Computed values

crystal	symmetry	system	functional	remark	result
amorphous InGaZnO_x (In/Ga/Zn molar ratio 2/1/1)	-	O atom (neighbours Ga at 1.92 Å (which has 5 O), In at 2.08 Å (6 O), In at 2.11 Å (6 O)), quenched structure 4, no defects, broadening of 1 eV, energy axis shifted so the ZnO peak matches experiment	r2SCAN with half a core hole	such values missed their lab check; a learned potential made the glass	E_onset (O K-edge, σ = 0.25 Mb) 531.28 eV; centroid energy of the O K-edge absorption spectrum between 528 and 548 eV 538.95 eV; E_peak (O K-edge XAS, peak 1 of 4) 533.2 eV; O K-edge photoabsorption peak location (no. 2 of 4) 534.5 eV; energy of the 3rd of 4 absorption maxima at the oxygen K edge 540.1 eV; oxygen K-edge absorption peak energy (4th of 4 peaks) 544.5 eV
HfO2 (amorphous)	-	one Kr atom, most stable site in a single supercell, center 2.45 Å from the nearest unperturbed host atom, shortest guest–host distance d(Kr–O) = 2.68 Å	PBE0-D3(BJ) on r2SCAN+rVV10 geometries	not checked against measurements; a learned potential made the glass	incorporation energy E_inc (free-gas reference, negative means bound) 1.25 eV
charge-compensated Gd/Si co-doped polar orthorhombic HfO2 (Pca2_1) with Gd on 6.25% and Si on 3.12% of cation sites and vacancies on 1.56% of O sites	-	zero pressure, single Hf29Gd2SiO63 SQS realization, uniform (no nucleation or domain walls) switching through the tetragonal phase	r²SCAN	the same calculation in r2SCAN+rVV10 missed its lab check; real films switch at far lower fields	Ec,int from the path's maximum slope, forward direction 10.5 MV/cm; Ec,int from the path's maximum slope, backward direction 8.2 MV/cm
the gas-phase ion-pair formation e⁻ + ZnCl(OiPr) → ZnCl⁻ + OiPr⁺ (rearranged) + e⁻	-	-	B2GP-PLYP-D3(BJ)//ωB97X-D3(BJ)	not checked against measurements	thermodynamic threshold (T = 0 K) 7.14 eV
polar orthorhombic (Pca21) Hf0.5Zr0.5O2 with Sc on 6.25% of the cation sites, compensating vacancies on 1.56% of the O sites and uncompensated vacancies on 1.56% of the O sites	-	stress-free, one quasi-random Hf15Zr15Sc2O62 cell	HSE06	not checked against measurements	B_VRH 207 GPa; Hill average of the shear modulus, μH 104 GPa
Si(100)-(2×1), with one H on each dimer atom versus amorphous SiO2 with 4.1 OH per nm²	-	initial uptake of methoxo(methyl)bis(methylcyclopentadienyl)hafnium with no inhibitor, precursor at 10 Pa	transition-state theory on r2SCAN+rVV10 (no better than guessing on published processes)	this method missed its lab check on sticking probabilities; first steps on ideal surfaces, not a film's selectivity; one patch of a glass that a learned potential made; the reference surface relaxed to a lower form; the slab has a lower form; this approach missed its lab check on selectivity; uptake on H-terminated Si may be too low	log10 uptake rate ratio (H-terminated Si/SiO2) at 150 °C -14.6; log10 uptake rate ratio (H-terminated Si/SiO2) at 250 °C -12.1; log10 uptake rate ratio (H-terminated Si/SiO2) at 350 °C -9.9
interstitial O2 in amorphous In-Zn-O (In:Zn = 1:2)	-	at a site beside a void where it rests at charge 0 as a triplet O2 molecule, with O bonded to no metal, and O bonded to Zn at 2.34 Å, Zn at 2.44 Å, Fermi level at the conduction band minimum, against O2 gas	HSE06	a learned potential made the glass; not checked against measurements, and a related check on crystals missed; without dispersion; one site in one model	E^f (q = -1) 0.85 eV; E^f (q = -2) 0.61 eV
SiO2 on Si3N4	-	N atom (bonded to 1 H at 1.03 Å and 3 Si at 1.81 to 2.06 Å; 4.8 Å from the defect's centre; 3.2 Å into the amorphous Si3N4 from the interface) at an N vacancy (charge +1; 5.8 Å into the amorphous Si3N4 from the interface) in a stack	HSE06 ΔSCF	atoms' shifts narrowly missed their lab check; one small model of the interface; atoms move off their sites	N 1s core-level shift relative to the same atom in the defect-free structure 2.16 eV
4H-SiC	P63mc	As on Si's site next to a vacancy of C, on the hexagonal site of C and the hexagonal site of Si, net spin 1 μB at charge +2 and 0 μB at charge +1	DD-r2SCAN	-	mass-weighted lattice relaxation ΔQ between the +2 and +1 charge states 1.42 amu^½ Å; max. atomic displacement, +2/+1 0.13 angstrom
the reaction C6H6* → cyclo[CCHCHCHCHCH]* + H* on Si-terminated C49-TiSi2(021) (axes a < c < b)	-	-	RPBE//rev-vdW-DF2	the reactant is unbound in this method, so this means little	transition-state energy relative to the adsorbed reactant 1.47 eV
electron-impact ion-pair formation from gas-phase CrO2F2 giving CrO2F⁺ and F⁻	-	-	ωB97M-V//ωB97X-D3(BJ)	not checked against measurements	thermodynamic threshold (T = 0 K) 11.93 eV
CHNCH(ads) → HCN(ads) + CH(ads) on Si-terminated t-MoSi2(112)	-	-	rev-vdW-DF2	-	N-C bond length in the transition state (breaking bond) 2.22 angstrom; magnitude of the TS imaginary frequency with the slab atoms held fixed 257 cm⁻¹; Bader charge on the adsorbate in the transition state (net) -2.88 e; ΔE_ZPE‡ for the forward reaction -0.07 eV
gaseous MoO(OMe)	-	name: methoxooxomolybdenum	ωB97M-V//ωB97X-D3(BJ)	-	cation relaxation energy (E_relaxed − E_neutral geometry) -0.15 eV; E(anion//anion) − E(anion//neutral) -0.05 eV
Nb	Im-3m, #229	migration of the ruthenium interstitial	r²SCAN	-	net atomic charge of Ru from Bader analysis, lowest-energy state -1.53 e; magnetic moment of Ru in the lowest-energy state 0.0 Bohr magnetons; defect relaxation volume in the ground state 22.9 Å3; minimum Ru-Nb distance in the ground state 2.32 angstrom
amorphous InGaZnO4 quenched at 3 K/ps	-	Ga atom (bonded to 4 O; 3.67 Å from the defect) at an O vacancy (charge +2; the missing O was bonded to 2 In, 1 Ga and 1 Zn; nearest metals In at 2.0 Å, Zn at 2.1 Å, Ga at 2.3 Å, In at 2.8 Å and In at 2.8 Å)	HSE06 on r2SCAN geometries	such values missed their lab check; a learned potential made the glass; includes a lasting rearrangement of the glass	⁷¹Ga quadrupolar coupling constant C_Q -19.7 MHz
Cl_O in the Ti3AlC(001)–m-HfO2(001)–Ti3AlC(001) capacitor stack	-	interface 1, m-HfO2 side, 8.8 Å from the electrode's surface plane, site bonded to 3 Hf, 7.5×10¹³ /cm²	HSE06	one site in one model; run without spin; not checked against measurements	formation energy with the electron reservoir at the electrode Fermi level and Cl2 and O2 molecules as the atomic reservoirs 5.60 eV
electron-attachment-induced fragmentation of vapor-phase BCl3 into BCl2⁻ and neutral Cl	-	-	ωB97M-V//ωB97X-D3(BJ)	not checked against measurements	thermodynamic threshold (T = 0 K) 3.74 eV
amorphous InGaZnO_x (In/Ga/Zn molar ratio 2/3/1)	-	Ga atom (bonded to 6 O; to 5 O without the defect; 2.44 Å from the defect) at interstitial H (charge -1; as a hydroxyl; nearest metals Ga at 2.3 Å, Ga at 2.4 Å, Ga at 2.5 Å, In at 2.5 Å and In at 2.8 Å)	r²SCAN	such values missed their lab check; a learned potential made the glass; it may ionize in a larger cell; metals trap two of the electrons, and in HSE06 such forms are almost never as stable as charge +1	⁷¹Ga quadrupolar coupling constant C_Q 12.6 MHz; quadrupolar asymmetry 0.51
[Co(C3H2O4)(OH)(H2O)3]- (solvent: water)	-	octahedral, quartet, ligand bound by 2 carboxyl O; ligand, in any protonation state: malonate	ωB97M-V/SMD//B3LYP-D4 with 12 explicit outer waters	-	total IAO charge of the explicit outer hydration shell -0.29 e
gaseous Nb(NH2NH)I4	-	-	ωB97X-D3(BJ)	-	dipole moment 6.35 D
*CH3CH2CH2CH → *CH3CH2CH2C + *H over Ru(0001)	-	-	optB88-vdW//rev-vdW-DF2	the same calculation in rev-vdW-DF2 missed its lab check	transition-state energy relative to the adsorbed reactant 0.04 eV
tetragonal P4mm BaTiO3(001) ferroelectric capacitor with Pt(001) electrodes under short-circuit boundary conditions	-	17 cation planes thick, ending in BaO, at -3% biaxial strain, fcc Pt strained to fit the film, single domain	r2SCAN+rVV10	not checked against measurements	lower principal value of the electrode's lattice-mismatch strain when fitted to the film (positive if stretched) -2.3 %; maximum in-plane principal strain applied to the electrode to match the film (positive for tension) -2.3 %
electron-impact fragmentation of RuBr2(CO) gas into the anion RuBr2⁻ and the cation CO⁺	-	-	PBE0-D3(BJ)//ωB97X-D3(BJ)	not checked against measurements	thermodynamic threshold (T = 0 K) 12.92 eV
perovskite SrTiO3 with 1 Ba for Sr in 4 formula units	-	(001) film at +3% biaxial strain, space group Pm, pseudocubic axes a ≤ b, single domain at 0 K and fixed strain	PBEsol	the same calculation in r2SCAN+rVV10 missed its lab check; for one orientation of the dopants; the cell is polar, so this may be a frozen ferroelectric's response; omits the quantum motion that keeps real SrTiO3 non-polar	⟨εs⟩ 51.2; static out-of-plane permittivity 68.1; zero-frequency relative permittivity along a 41.4; zero-frequency dielectric constant for E ∥ b 44.3; c-axis static dielectric constant 68.1